Calculated properties

When trigonal ordered LuAuSn₀.₅Ge₀.₅ in P3m1, #156 (1 + 1 superlattice) is calculated with r2SCAN, the E_form is -0.81 eV/atom. When rhombohedral Fe₂Co₂PdPtNi₂ in R3m, #160 (2 + 2 superlattice) is calculated with PBE, the E_form is 0.09 eV/atom.